Hf2N4NbZr (space group P4/mmm, tetragonal) by DFT-HSE06 -> density of states within about 0.2 eV of the Fermi level 0.308 states/eV per atom
Li2NaSb2Y (space group P-3m1, trigonal) by vdW-DF-C09 -> density of states within about 0.2 eV of the Fermi level 0.076 states/eV per atom
GeIrPd3Si3 (space group R3, rhombohedral) by N12 -> density of states within about 0.2 eV of the Fermi level 0.353 states/eV per atom
AuNiSn (space group I4/mmm, tetragonal), +1.5% uniaxial strain along [100], other dimensions held by LDA (VWN) -> density of states within about 0.2 eV of the Fermi level 0.684 states/eV per atom
GaIn2Te3 (space group P-3m1, trigonal), +1% biaxial strain in the (0001) plane by optB86b-vdW -> density of states within about 0.2 eV of the Fermi level 0.403 states/eV per atom
ordered Hf0.5Zr0.5Ta2 (space group F-43m, cubic) by DFT (LDA) -> density of states within about 0.2 eV of the Fermi level 2.109 states/eV per atom
TaMoCN (space group R3m) by DFT-PBEsol -> density of states within about 0.2 eV of the Fermi level 0.358 states/eV per atom, mean Fermi velocity 5.664 10⁵ m/s, shear modulus (Hill average) 65.54 GPa, Young's modulus (Hill average) 183.5 GPa, elastic constant C11 522.1 GPa, elastic constant C12 258.4 GPa
1T-Te2Ti by DFT (LDA) -> density of states within about 0.2 eV of the Fermi level 0.477 states/eV per atom, mean Fermi velocity 4.645 10⁵ m/s
AuCo4Lu (space group F-43m, cubic) by DFT-HSE06 (remark: doubtful) -> density of states within about 0.2 eV of the Fermi level 0.457 states/eV per atom
Fe2Hf3Ni (space group P4/mmm, tetragonal) by LAK -> density of states within about 0.2 eV of the Fermi level 0.770 states/eV per atom
Rh5Ta3 (space group Cmmm, orthorhombic) by WC -> density of states within about 0.2 eV of the Fermi level 0.807 states/eV per atom
ordered Ta0.6Nb0.4 (space group I4/mmm, tetragonal) by HISS -> density of states within about 0.2 eV of the Fermi level 1.127 states/eV per atom
NiTi (space group P4/nmm, tetragonal) by WC -> density of states within about 0.2 eV of the Fermi level 1.266 states/eV per atom, mean Fermi velocity 1.939 10⁵ m/s
Ru3PtAl4 (space group Pmmm) by DFT-HSE06 -> density of states within about 0.2 eV of the Fermi level 0.244 states/eV per atom
ZrNi2 (space group Fd-3m) by DFT-PBEsol -> density of states within about 0.2 eV of the Fermi level 1.049 states/eV per atom, shear modulus (Hill average) 81.19 GPa, Young's modulus (Hill average) 212.2 GPa, elastic constant C11 276.1 GPa, elastic constant C12 136.4 GPa, elastic constant C44 89.77 GPa
ordered Ba0.5Sr0.5PtGe3 (space group Amm2, orthorhombic) by rev-vdW-DF2 -> density of states within about 0.2 eV of the Fermi level 0.328 states/eV per atom
HfAu2Zn (space group Fm-3m) by DFT-PBEsol -> density of states within about 0.2 eV of the Fermi level 0.408 states/eV per atom, mean Fermi velocity 7.267 10⁵ m/s, Drude plasma energy (mean over directions) 6.004 eV, resistivity times mean free path, ρλ (mean over directions) 11.11 10⁻¹⁶ Ω m²
VZn5 (space group P2/m, monoclinic), on the lattice of ZrZn5 by LDA+SOC -> density of states within about 0.2 eV of the Fermi level 0.463 states/eV per atom
CaGeRhSi2 (space group I4mm, tetragonal) by SCAN+rVV10 -> density of states within about 0.2 eV of the Fermi level 0.346 states/eV per atom
TiRuAl6 (space group P4/mmm) by rSCAN -> density of states within about 0.2 eV of the Fermi level 0.373 states/eV per atom
S3SeWZr (space group P3m1, trigonal) by r²SCAN+rVV10 -> density of states within about 0.2 eV of the Fermi level 0.268 states/eV per atom
Co2GaGeSr2 (space group P4mm, tetragonal) by DFT-HSE06 (remark: doubtful: a missing or small moment may come from starting with too little spin, or none) -> density of states within about 0.2 eV of the Fermi level 0.549 states/eV per atom, shear modulus (Hill average) 25.54 GPa, Young's modulus (Hill average) 59.45 GPa, elastic constant C11 127.0 GPa, elastic constant C12 8.02 GPa, elastic constant C13 14.53 GPa
rock-salt GaTe (space group Fm-3m, cubic), +6.75% shear strain between [001] and [110] by DFT (LDA) -> density of states within about 0.2 eV of the Fermi level 0.388 states/eV per atom, mean Fermi velocity 11.40 10⁵ m/s, shear stress 1.604 GPa
1T-PdSe2, +2.25% shear strain between [0001] and [1-100] by DFT-HSE06 -> density of states within about 0.2 eV of the Fermi level 0.294 states/eV per atom, mean Fermi velocity 4.993 10⁵ m/s, energy relative to the unstrained cell 0.372 meV/atom, shear stress 0.345 GPa